DFT results

When GeIn₄Pb₃Te₄ [Cm] is calculated with PET-OMAD-S (machine-learned potential) (remark: doubtful: it includes the strain energy of another functional's geometry), the ΔH_mix relative to InGeTe (R-3m) and InPbTe (R-3m) is 3.567 meV atom⁻¹.